{"compound": "TcBaO3", "space_group": "Pm-3m, no. 221", "system": "temperature: 300", "method": "DFT-HSE06", "remark": "without scattering by spins", "lattice thermal conductivity in its best direction at 300 K by the Boltzmann equation in HSE06 [W/(m K)]": 12.22, "mean lattice thermal conductivity with one isotope of each element at 300 K by the Boltzmann equation in HSE06 [W/(m K)]": 12.27, "lattice thermal conductivity along a at 300 K by the Boltzmann equation in HSE06 [W/(m K)]": 12.22, "lattice thermal conductivity along b at 300 K by the Boltzmann equation in HSE06 [W/(m K)]": 12.22, "lattice thermal conductivity along c at 300 K by the Boltzmann equation in HSE06 [W/(m K)]": 12.22}
{"compound": "Al6NdLa5O18", "space_group": "P321, no. 150", "system": "temperature: 300, grain: 20", "method": "DFT-HSE06", "lattice thermal conductivity in its best direction at 300 K by the Boltzmann equation in HSE06 [W/(m K)]": 8.96, "mean lattice thermal conductivity with one isotope of each element at 300 K by the Boltzmann equation in HSE06 [W/(m K)]": 7.52, "share of the heat-carrying phonons' scattering that is by four-phonon collisions at 300 K by the Boltzmann equation in HSE06 [%]": 7.6, "free path beyond which half of the heat is carried at 300 K by the Boltzmann equation in HSE06 [nm]": 3.8, "lattice thermal conductivity along a at 300 K by the Boltzmann equation in HSE06 [W/(m K)]": 6.60, "lattice thermal conductivity along b at 300 K by the Boltzmann equation in HSE06 [W/(m K)]": 6.60}
{"compound": "Be2TeSe", "space_group": "I-42d, no. 122", "system": "temperature: 300", "method": "DFT-HSE06", "lattice thermal conductivity in its best direction at 300 K by the Boltzmann equation in HSE06 [W/(m K)]": 47.53, "mean lattice thermal conductivity with one isotope of each element at 300 K by the Boltzmann equation in HSE06 [W/(m K)]": 75.84, "share of the heat-carrying phonons' scattering that is by four-phonon collisions at 300 K by the Boltzmann equation in HSE06 [%]": 6.0, "free path beyond which half of the heat is carried at 300 K by the Boltzmann equation in HSE06 [nm]": 181.1, "lattice thermal conductivity along a at 300 K by the Boltzmann equation in HSE06 [W/(m K)]": 46.04, "lattice thermal conductivity along b at 300 K by the Boltzmann equation in HSE06 [W/(m K)]": 46.04}
{"compound": "AlScF6", "space_group": "P312, no. 149", "system": "temperature: 300", "method": "DFT-HSE06", "lattice thermal conductivity in its best direction at 300 K by the Boltzmann equation in HSE06 [W/(m K)]": 15.67, "mean lattice thermal conductivity with one isotope of each element at 300 K by the Boltzmann equation in HSE06 [W/(m K)]": 10.90, "share of the heat-carrying phonons' scattering that is by four-phonon collisions at 300 K by the Boltzmann equation in HSE06 [%]": 8.4, "free path beyond which half of the heat is carried at 300 K by the Boltzmann equation in HSE06 [nm]": 34.8, "lattice thermal conductivity along a at 300 K by the Boltzmann equation in HSE06 [W/(m K)]": 8.52, "lattice thermal conductivity along b at 300 K by the Boltzmann equation in HSE06 [W/(m K)]": 8.52}
{"compound": "stannite GaZn2CuS4", "system": "temperature: 300", "method": "DFT-HSE06", "lattice thermal conductivity in its best direction at 300 K by the Boltzmann equation in HSE06 [W/(m K)]": 15.42, "mean lattice thermal conductivity with one isotope of each element at 300 K by the Boltzmann equation in HSE06 [W/(m K)]": 14.92, "share of the heat-carrying phonons' scattering that is by four-phonon collisions at 300 K by the Boltzmann equation in HSE06 [%]": 14.8, "free path beyond which half of the heat is carried at 300 K by the Boltzmann equation in HSE06 [nm]": 291.3, "lattice thermal conductivity along a at 300 K by the Boltzmann equation in HSE06 [W/(m K)]": 14.38, "lattice thermal conductivity along b at 300 K by the Boltzmann equation in HSE06 [W/(m K)]": 14.38}
{"compound": "ScSeS", "space_group": "P-1, no. 2", "method": "DFT-HSE06", "lattice thermal conductivity in its best direction at 300 K by the Boltzmann equation in HSE06 [W/(m K)]": 3.18}
{"compound": "Ni6SiO8", "space_group": "Fm-3m, no. 225", "system": "temperature: 300", "method": "DFT-HSE06", "remark": "without scattering by spins", "lattice thermal conductivity in its best direction at 300 K by the Boltzmann equation in HSE06 [W/(m K)]": 15.31, "mean lattice thermal conductivity with one isotope of each element at 300 K by the Boltzmann equation in HSE06 [W/(m K)]": 15.56, "lattice thermal conductivity along a at 300 K by the Boltzmann equation in HSE06 [W/(m K)]": 15.31, "lattice thermal conductivity along b at 300 K by the Boltzmann equation in HSE06 [W/(m K)]": 15.31, "lattice thermal conductivity along c at 300 K by the Boltzmann equation in HSE06 [W/(m K)]": 15.31}
{"compound": "TaBO4", "space_group": "I41/amd, no. 141", "system": "temperature: 300", "method": "DFT-HSE06", "lattice thermal conductivity in its best direction at 300 K by the Boltzmann equation in HSE06 [W/(m K)]": 55.82, "mean lattice thermal conductivity with one isotope of each element at 300 K by the Boltzmann equation in HSE06 [W/(m K)]": 48.62, "share of the heat-carrying phonons' scattering that is by four-phonon collisions at 300 K by the Boltzmann equation in HSE06 [%]": 2.4, "free path beyond which half of the heat is carried at 300 K by the Boltzmann equation in HSE06 [nm]": 197.6, "lattice thermal conductivity along a at 300 K by the Boltzmann equation in HSE06 [W/(m K)]": 44.76, "lattice thermal conductivity along b at 300 K by the Boltzmann equation in HSE06 [W/(m K)]": 44.76}
{"compound": "Ti2Bi2O7", "space_group": "P21, no. 4", "system": "temperature: 300", "method": "DFT-HSE06", "lattice thermal conductivity in its best direction at 300 K by the Boltzmann equation in HSE06 [W/(m K)]": 1.81, "mean lattice thermal conductivity with one isotope of each element at 300 K by the Boltzmann equation in HSE06 [W/(m K)]": 1.33, "share of the heat-carrying phonons' scattering that is by four-phonon collisions at 300 K by the Boltzmann equation in HSE06 [%]": 17.4, "free path beyond which half of the heat is carried at 300 K by the Boltzmann equation in HSE06 [nm]": 7.4, "lattice thermal conductivity along a at 300 K by the Boltzmann equation in HSE06 [W/(m K)]": 1.81, "lattice thermal conductivity along b at 300 K by the Boltzmann equation in HSE06 [W/(m K)]": 1.15}
{"compound": "ZnAl10O16", "space_group": "R3m", "method": "DFT-HSE06", "lattice thermal conductivity in its best direction at 300 K by the Boltzmann equation in HSE06 [W/(m K)]": 21.66}
{"compound": "wurtzite BeS", "system": "temperature: 300, grain: 20", "method": "DFT-HSE06", "lattice thermal conductivity in its best direction at 300 K by the Boltzmann equation in HSE06 [W/(m K)]": 136.37, "mean lattice thermal conductivity with one isotope of each element at 300 K by the Boltzmann equation in HSE06 [W/(m K)]": 143.93, "share of the heat-carrying phonons' scattering that is by four-phonon collisions at 300 K by the Boltzmann equation in HSE06 [%]": 4.8, "free path beyond which half of the heat is carried at 300 K by the Boltzmann equation in HSE06 [nm]": 189.1, "lattice thermal conductivity along a at 300 K by the Boltzmann equation in HSE06 [W/(m K)]": 136.37, "lattice thermal conductivity along b at 300 K by the Boltzmann equation in HSE06 [W/(m K)]": 136.37}
{"compound": "Li2AgTaTe4", "space_group": "P-42m", "method": "DFT-HSE06", "lattice thermal conductivity in its best direction at 300 K by the Boltzmann equation in HSE06 [W/(m K)]": 3.49}
{"compound": "CuNaO2", "space_group": "Pnma, no. 62", "system": "temperature: 300", "method": "DFT-HSE06", "lattice thermal conductivity in its best direction at 300 K by the Boltzmann equation in HSE06 [W/(m K)]": 25.25, "mean lattice thermal conductivity with one isotope of each element at 300 K by the Boltzmann equation in HSE06 [W/(m K)]": 10.08, "share of the heat-carrying phonons' scattering that is by four-phonon collisions at 300 K by the Boltzmann equation in HSE06 [%]": 17.9, "free path beyond which half of the heat is carried at 300 K by the Boltzmann equation in HSE06 [nm]": 10.3, "lattice thermal conductivity along a at 300 K by the Boltzmann equation in HSE06 [W/(m K)]": 1.90, "lattice thermal conductivity along b at 300 K by the Boltzmann equation in HSE06 [W/(m K)]": 25.25}
{"compound": "SnAl2GaLiAs4", "space_group": "R3m, no. 160", "system": "temperature: 300", "method": "DFT-HSE06", "lattice thermal conductivity in its best direction at 300 K by the Boltzmann equation in HSE06 [W/(m K)]": 16.38, "mean lattice thermal conductivity with one isotope of each element at 300 K by the Boltzmann equation in HSE06 [W/(m K)]": 12.17, "share of the heat-carrying phonons' scattering that is by four-phonon collisions at 300 K by the Boltzmann equation in HSE06 [%]": 11.9, "free path beyond which half of the heat is carried at 300 K by the Boltzmann equation in HSE06 [nm]": 102.9, "lattice thermal conductivity along a at 300 K by the Boltzmann equation in HSE06 [W/(m K)]": 16.38, "lattice thermal conductivity along b at 300 K by the Boltzmann equation in HSE06 [W/(m K)]": 16.38}
{"compound": "Ga2BaLi2O2N2", "space_group": "P42/m, no. 84", "system": "temperature: 300", "method": "DFT-HSE06", "lattice thermal conductivity in its best direction at 300 K by the Boltzmann equation in HSE06 [W/(m K)]": 8.96, "mean lattice thermal conductivity with one isotope of each element at 300 K by the Boltzmann equation in HSE06 [W/(m K)]": 5.07, "share of the heat-carrying phonons' scattering that is by four-phonon collisions at 300 K by the Boltzmann equation in HSE06 [%]": 7.0, "free path beyond which half of the heat is carried at 300 K by the Boltzmann equation in HSE06 [nm]": 25.6, "lattice thermal conductivity along a at 300 K by the Boltzmann equation in HSE06 [W/(m K)]": 3.02, "lattice thermal conductivity along b at 300 K by the Boltzmann equation in HSE06 [W/(m K)]": 3.02}
{"compound": "BeMgTe2", "space_group": "Pna21, no. 33", "system": "temperature: 300", "method": "DFT-HSE06", "lattice thermal conductivity in its best direction at 300 K by the Boltzmann equation in HSE06 [W/(m K)]": 13.87, "mean lattice thermal conductivity with one isotope of each element at 300 K by the Boltzmann equation in HSE06 [W/(m K)]": 14.89, "share of the heat-carrying phonons' scattering that is by four-phonon collisions at 300 K by the Boltzmann equation in HSE06 [%]": 13.5, "free path beyond which half of the heat is carried at 300 K by the Boltzmann equation in HSE06 [nm]": 109.3, "lattice thermal conductivity along a at 300 K by the Boltzmann equation in HSE06 [W/(m K)]": 12.40, "lattice thermal conductivity along b at 300 K by the Boltzmann equation in HSE06 [W/(m K)]": 13.20}
{"compound": "AlSi3C3N", "space_group": "P3m1", "system": "temperature: 300, grain: 20", "method": "DFT-HSE06", "lattice thermal conductivity in its best direction at 300 K by the Boltzmann equation in HSE06 [W/(m K)]": 325.52, "mean lattice thermal conductivity with one isotope of each element at 300 K by the Boltzmann equation in HSE06 [W/(m K)]": 305.43, "share of the heat-carrying phonons' scattering that is by four-phonon collisions at 300 K by the Boltzmann equation in HSE06 [%]": 1.2, "free path beyond which half of the heat is carried at 300 K by the Boltzmann equation in HSE06 [nm]": 399.2, "lattice thermal conductivity along a at 300 K by the Boltzmann equation in HSE06 [W/(m K)]": 325.52, "lattice thermal conductivity along b at 300 K by the Boltzmann equation in HSE06 [W/(m K)]": 325.52}
{"compound": "VMg2O3", "space_group": "Immm, no. 71", "system": "temperature: 300, grain: 20", "method": "DFT-HSE06", "remark": "without scattering by spins", "lattice thermal conductivity in its best direction at 300 K by the Boltzmann equation in HSE06 [W/(m K)]": 36.59, "mean lattice thermal conductivity with one isotope of each element at 300 K by the Boltzmann equation in HSE06 [W/(m K)]": 34.57, "lattice thermal conductivity along a at 300 K by the Boltzmann equation in HSE06 [W/(m K)]": 36.59, "lattice thermal conductivity along b at 300 K by the Boltzmann equation in HSE06 [W/(m K)]": 29.56, "lattice thermal conductivity along c at 300 K by the Boltzmann equation in HSE06 [W/(m K)]": 32.73}
{"compound": "GaRb2CsOS2", "space_group": "P21/c, no. 14", "system": "temperature: 300", "method": "DFT-HSE06", "lattice thermal conductivity in its best direction at 300 K by the Boltzmann equation in HSE06 [W/(m K)]": 0.40, "mean lattice thermal conductivity with one isotope of each element at 300 K by the Boltzmann equation in HSE06 [W/(m K)]": 0.37, "share of the heat-carrying phonons' scattering that is by four-phonon collisions at 300 K by the Boltzmann equation in HSE06 [%]": 19.6, "free path beyond which half of the heat is carried at 300 K by the Boltzmann equation in HSE06 [nm]": 5.4, "lattice thermal conductivity along a at 300 K by the Boltzmann equation in HSE06 [W/(m K)]": 0.38, "lattice thermal conductivity along b at 300 K by the Boltzmann equation in HSE06 [W/(m K)]": 0.33}
{"compound": "In2CuKO4", "space_group": "P-3m1, no. 164", "system": "temperature: 300, grain: 50", "method": "DFT-HSE06", "lattice thermal conductivity in its best direction at 300 K by the Boltzmann equation in HSE06 [W/(m K)]": 11.03, "mean lattice thermal conductivity with one isotope of each element at 300 K by the Boltzmann equation in HSE06 [W/(m K)]": 9.58, "share of the heat-carrying phonons' scattering that is by four-phonon collisions at 300 K by the Boltzmann equation in HSE06 [%]": 5.7, "free path beyond which half of the heat is carried at 300 K by the Boltzmann equation in HSE06 [nm]": 32.7, "lattice thermal conductivity along a at 300 K by the Boltzmann equation in HSE06 [W/(m K)]": 11.03, "lattice thermal conductivity along b at 300 K by the Boltzmann equation in HSE06 [W/(m K)]": 11.03}
{"compound": "Cu2BaO4", "space_group": "C2/m, no. 12", "system": "temperature: 300", "method": "DFT-HSE06", "lattice thermal conductivity in its best direction at 300 K by the Boltzmann equation in HSE06 [W/(m K)]": 24.57, "mean lattice thermal conductivity with one isotope of each element at 300 K by the Boltzmann equation in HSE06 [W/(m K)]": 9.66, "share of the heat-carrying phonons' scattering that is by four-phonon collisions at 300 K by the Boltzmann equation in HSE06 [%]": 14.6, "free path beyond which half of the heat is carried at 300 K by the Boltzmann equation in HSE06 [nm]": 13.0, "lattice thermal conductivity along a at 300 K by the Boltzmann equation in HSE06 [W/(m K)]": 1.54, "lattice thermal conductivity along b at 300 K by the Boltzmann equation in HSE06 [W/(m K)]": 24.57}
{"compound": "Cu2YGdO4", "space_group": "R-3m, no. 166", "system": "temperature: 300", "method": "DFT-HSE06", "remark": "without scattering by spins", "lattice thermal conductivity in its best direction at 300 K by the Boltzmann equation in HSE06 [W/(m K)]": 32.03, "mean lattice thermal conductivity with one isotope of each element at 300 K by the Boltzmann equation in HSE06 [W/(m K)]": 22.46, "lattice thermal conductivity along a at 300 K by the Boltzmann equation in HSE06 [W/(m K)]": 17.11, "lattice thermal conductivity along b at 300 K by the Boltzmann equation in HSE06 [W/(m K)]": 17.11, "lattice thermal conductivity along c at 300 K by the Boltzmann equation in HSE06 [W/(m K)]": 32.03}
{"compound": "Bi2AlCs3", "space_group": "C2/m, no. 12", "system": "temperature: 300", "method": "DFT-HSE06", "lattice thermal conductivity in its best direction at 300 K by the Boltzmann equation in HSE06 [W/(m K)]": 0.23, "mean lattice thermal conductivity with one isotope of each element at 300 K by the Boltzmann equation in HSE06 [W/(m K)]": 0.19, "share of the heat-carrying phonons' scattering that is by four-phonon collisions at 300 K by the Boltzmann equation in HSE06 [%]": 16.3, "free path beyond which half of the heat is carried at 300 K by the Boltzmann equation in HSE06 [nm]": 7.6, "lattice thermal conductivity along a at 300 K by the Boltzmann equation in HSE06 [W/(m K)]": 0.16, "lattice thermal conductivity along b at 300 K by the Boltzmann equation in HSE06 [W/(m K)]": 0.22}
{"compound": "Zn2SiS2", "space_group": "Imm2, no. 44", "system": "temperature: 300", "method": "DFT-HSE06", "lattice thermal conductivity in its best direction at 300 K by the Boltzmann equation in HSE06 [W/(m K)]": 12.44, "mean lattice thermal conductivity with one isotope of each element at 300 K by the Boltzmann equation in HSE06 [W/(m K)]": 11.71, "share of the heat-carrying phonons' scattering that is by four-phonon collisions at 300 K by the Boltzmann equation in HSE06 [%]": 9.4, "free path beyond which half of the heat is carried at 300 K by the Boltzmann equation in HSE06 [nm]": 213.9, "lattice thermal conductivity along a at 300 K by the Boltzmann equation in HSE06 [W/(m K)]": 12.44, "lattice thermal conductivity along b at 300 K by the Boltzmann equation in HSE06 [W/(m K)]": 9.85}